Q: What does r2SCAN give for the (021) surface of GdCo2Ni2B (Cmm2)?
A: The surface energy σ is 2.04 J/m².

Task: estimate the r2SCAN result for a (001)-oriented surface of Ba$_8$O$_{48}$SnSr$_8$Ti$_{15}$ (Imm2, No. 44).
Answer: surface energy σ 1.07 J/m²

Q: What does r2SCAN give for a (10$\bar{1}$0)-oriented surface of η-MgZn$_2$?
A: The surface energy σ is 0.92 J/m².

Task: estimate the r2SCAN result for a (131)-oriented surface of mercury cadmium oxide HgCd$_5$O$_6$ (C2/m, No. 12).
Answer: surface energy σ 0.68 J/m²

Task: estimate the r2SCAN result for a (110)-oriented surface of intermetallic Sc$_2$NiAg (P4/mmm, No. 123) (without spin polarization).
Answer: surface energy σ 1.26 J/m²

Q: What does r2SCAN give for the (010) surface of Th4Ge3Sb (Cmmm)?
A: The surface energy σ is 0.85 J/m².

Q: What does r2SCAN+rVV10 give for a (10$\bar{1}$0)-oriented surface of nickel bismuth antimonide Ni$_2$BiSb (P$\bar{6}$m2, No. 187) (without spin polarization)?
A: The surface energy σ is 1.04 J/m².

Task: estimate the r2SCAN result for a (110)-oriented surface of palladium sulfide Pd$_3$S$_4$ (Fd$\bar{3}$m, No. 227).
Answer: surface energy σ 0.76 J/m²

Q: What does r2SCAN give for the (100) surface of Cu7Si (Fm-3m)?
A: The surface energy σ is 1.67 J/m².

Q: What does r2SCAN give for a (02$\bar{2}$1)-oriented surface of intermetallic Sc$_2$Ni$_3$Ir (R$\bar{3}$m, No. 166) (without spin polarization)?
A: The surface energy σ is 2.07 J/m².

Task: estimate the r2SCAN result for a (11$\bar{2}$2)-oriented surface of SSb$_3$Sc$_5$ (P6$_3$/mcm, No. 193).
Answer: surface energy σ 0.90 J/m²

Q: What does r2SCAN+rVV10 give for a (100)-oriented surface of Ga$_3$MoN$_{20}$O$_{56}$ (P1, No. 1) (remark: perhaps lowered by a distortion)?
A: The surface energy σ is 0.18 J/m².

Q: What does r2SCAN give for the (11-23) surface of Ta6C3N (R3)?
A: The surface energy σ is 2.67 J/m².

Task: estimate the r2SCAN result for a (001)-oriented surface of intermetallic Co$_5$Ga$_3$ (Cmmm, No. 65).
Answer: surface energy σ 1.83 J/m²

Q: What does r2SCAN give for the (0001) surface of Hf3Ru4In (R-3m)?
A: The surface energy σ is 2.28 J/m².

Q: What does r2SCAN give for the (001) surface of CoRu (Pmma)?
A: The surface energy σ is 2.59 J/m².